First-principles data

Pd2AgS3 (P-3m1), Te substituting for S, 1 in 18; HSE06; calculated widest gap near the Fermi level: 0.421 eV; calculated gap between filled and empty levels: 0.421 eV